Computed values

alpha-quartz SiO2 (P3221), Pb on Si's site, charge +1, spin 1/2, about C1 symmetry, nucleus: O with 2 Si at 1.59 to 1.64 Å, 2.49 Å from the atom with the most spin by DD-PBE0 on HSE06 geometries (remark: HSE06, which gave the structure, may spread the hole too far) -> isotropic ¹⁷O hyperfine coupling a -5.32 MHz, axial ¹⁷O hyperfine coupling b (A∥ = a + 2b) -10.0 MHz, quadrupole coupling eQVzz/h of ¹⁷O -5.25 MHz, net spin on the atom (in its Voronoi cell) 0.050 electrons
m-hafnium(IV) oxide, pair made of the O vacancy and an In-on-Hf substitution (VO–InHf), charge 0, spin 1/2, on the O site with 3 Hf at a mean 2.08 Å, about C1 symmetry, nucleus: O with 3 Hf at 2.14 to 2.21 Å and 1 In at 2.19 Å, 2.19 Å from the atom with the most spin by r2SCAN on HSE06 geometries (remark: this charge is never the stable one; in a test radical the isotropic part was over 25% off the all-electron value) -> isotropic ¹⁷O hyperfine coupling a -34.6 MHz, axial ¹⁷O hyperfine coupling b (A∥ = a + 2b) -5.64 MHz
corundum (aluminum(III) oxide), C-on-O substitution (CO), charge 0, spin 1, about C2 symmetry, nucleus: O with 4 Al at 1.86 to 1.98 Å, 2.74 Å from the atom with the most spin, mean of 2 alike by DD-PBE0 on HSE06 geometries -> isotropic ¹⁷O hyperfine coupling a -12.3 MHz, axial ¹⁷O hyperfine coupling b (A∥ = a + 2b) -3.11 MHz, quadrupole coupling eQVzz/h of ¹⁷O 2.26 MHz, net spin on the atom (in its Voronoi cell) 0.038 electrons
indium gallium zinc oxide (P2/m, #10), Mn-on-Ga substitution (MnGa), Ga and Zn ordered in rows, charge +2, spin 1, about Cs symmetry, nucleus: O with 1 Mn at 1.73 Å, 1 Ga at 2.04 Å and 1 Zn at 2.14 Å, 1.73 Å from the atom with the most spin, mean of 2 alike by DD-PBE0 on HSE06 geometries -> isotropic ¹⁷O hyperfine coupling a -4.30 MHz, axial ¹⁷O hyperfine coupling b (A∥ = a + 2b) -10.2 MHz, quadrupole coupling eQVzz/h of ¹⁷O 7.27 MHz, net spin on the atom (in its Voronoi cell) -0.001 electrons
monoclinic gallium sesquioxide, O self-interstitial (Oᵢ), charge +1, spin 1/2, about C1 symmetry, nucleus: O with 3 Ga at 1.84 to 1.94 Å, 2.54 Å from the atom with the most spin by PBEsol on HSE06 geometries -> isotropic ¹⁷O hyperfine coupling a -9.35 MHz, axial ¹⁷O hyperfine coupling b (A∥ = a + 2b) -9.22 MHz, quadrupole coupling eQVzz/h of ¹⁷O 5.14 MHz, net spin on the atom (in its Voronoi cell) 0.056 electrons
ordered Hf₀.₅Zr₀.₅O₂ (Pc, #7), oxygen–hafnium divacancy (VO–VHf), polar orthorhombic phase, Hf and Zr in alternate (001) planes, charge -1, spin 1/2, on the O site with 2 Hf and 1 Zr at a mean 2.11 Å, about C1 symmetry, nucleus: O with 2 Zr at 2.10 Å, 1 O at 2.22 Å and 1 Hf at 2.70 Å, with the most spin by hybrid DFT (HSE06) (remark: this charge is never the stable one) -> isotropic ¹⁷O hyperfine coupling a -43.0 MHz, axial ¹⁷O hyperfine coupling b (A∥ = a + 2b) -107 MHz, quadrupole coupling eQVzz/h of ¹⁷O -11.1 MHz, field-gradient asymmetry η 0.22, net spin on the atom (in its Voronoi cell) 0.689 electrons, net s spin on the atom (in its PAW sphere) 0.010 electrons
rutile TiO2 (P42/mnm), Al on Ti's site next to a vacancy of O, charge 0, spin 1/2, about C1 symmetry, nucleus: O with 3 Ti at 1.86 to 2.00 Å, 2.0 Å from the atom with the most spin by r2SCAN on HSE06 geometries (remark: in a test radical the isotropic part was over 25% off the all-electron value) -> isotropic ¹⁷O hyperfine coupling a 5.53 MHz, axial ¹⁷O hyperfine coupling b (A∥ = a + 2b) -3.27 MHz
bixbyite diindium trioxide, pair made of a N-on-O substitution and a F-on-O substitution (NO–FO), charge +1, spin 1/2, about C1 symmetry, nucleus: O with 4 In at 2.17 to 2.22 Å, 2.91 Å from the atom with the most spin by PBEsol on HSE06 geometries -> isotropic ¹⁷O hyperfine coupling a -5.38 MHz, axial ¹⁷O hyperfine coupling b (A∥ = a + 2b) -9.29 MHz, quadrupole coupling eQVzz/h of ¹⁷O 1.83 MHz, net spin on the atom (in its Voronoi cell) 0.055 electrons
4H-SiC (P63mc), O on C's site next to interstitial H, 4H polytype, charge 0, spin 1/2, on the quasi-cubic site of C, about C1 symmetry, nucleus: O with 2 Si at 1.64 to 1.65 Å, part of the defect, 2.61 Å from the atom with the most spin by DD-PBE0 on HSE06 geometries (remark: this charge is never the stable one) -> isotropic ¹⁷O hyperfine coupling a -19.3 MHz, axial ¹⁷O hyperfine coupling b (A∥ = a + 2b) -7.18 MHz, quadrupole coupling eQVzz/h of ¹⁷O -5.74 MHz, net spin on the atom (in its Voronoi cell) 0.057 electrons
zincite (zinc monoxide), oxygen divacancy (VO–VO), charge +1, spin 1/2, about C1 symmetry, nucleus: O with 4 Zn at 1.93 to 2.01 Å, 3.22 Å from the atom with the most spin by hybrid DFT (HSE06) (remark: this charge is never the stable one) -> isotropic ¹⁷O hyperfine coupling a -20.3 MHz, axial ¹⁷O hyperfine coupling b (A∥ = a + 2b) -4.21 MHz, quadrupole coupling eQVzz/h of ¹⁷O -0.80 MHz, field-gradient asymmetry η 0.05, net spin on the atom (in its Voronoi cell) 0.027 electrons, net s spin on the atom (in its PAW sphere) 0.002 electrons
tetragonal germanium(IV) oxide, Ge vacancy (VGe), charge -1, spin 1/2, about Cs symmetry, nucleus: O with 1 O at 1.33 Å, part of the defect and with the most spin by PBEsol on HSE06 geometries (remark: the state is in doubt) -> isotropic ¹⁷O hyperfine coupling a -26.8 MHz, axial ¹⁷O hyperfine coupling b (A∥ = a + 2b) -116 MHz, quadrupole coupling eQVzz/h of ¹⁷O 17.9 MHz, net spin on the atom (in its Voronoi cell) 0.665 electrons
monoclinic zirconium(IV) oxide (P2₁/c, #14), Al-on-Zr substitution (AlZr), charge +1, spin 1, about C1 symmetry, nucleus: O with 3 Zr at 2.05 to 2.17 Å, 4.71 Å from the atom with the most spin by r2SCAN on HSE06 geometries (remark: a lower, rearranged state exists; in a test radical the isotropic part was over 25% off the all-electron value) -> isotropic ¹⁷O hyperfine coupling a -6.74 MHz, axial ¹⁷O hyperfine coupling b (A∥ = a + 2b) -6.74 MHz